GFN1-xTB (tight binding) gives hexagonal boron nitride (+4.5% [0001]/[1$\bar{1}$00] shear strain) a lowest zone-centre optic mode frequency (negative when imaginary) of 10.70 1/cm.